Computed values

formula, space group, method, remark, mixing energy relative to CoAg3Al4 and CoAg3Ti4 in the C222 structure [meV per atom]
CoAg3TiAl3, #3, GGA-PBEsol, doubtful: the cell and its end members may not have kept one structure, -25.81